Within HSE06, Ba2B3S6Br [R32] is found to have an E_form of -1.3 eV atom⁻¹.
Within r2SCAN, NaSrP [P-62m] is found to have an E_form of -1.0 eV atom⁻¹.